* Ga-on-As substitution close to the Al2O3/In0.5Ga0.5As(001) interface, In0.5Ga0.5As cation-terminated, Al2O3 on the lower cation-terminated (001) side of In0.5Ga0.5As, interface 2, site 4.7 Å into the In0.5Ga0.5As with a coordination shell of 2 Ga and 2 In: TASK (remark: one site in one model; shallow levels aren't counted) stable defect charge at EF − EV = 0, with EV that of In0.5Ga0.5As 0.00 e, charge state with the lowest formation energy for EF at the CBM of In0.5Ga0.5As -2 e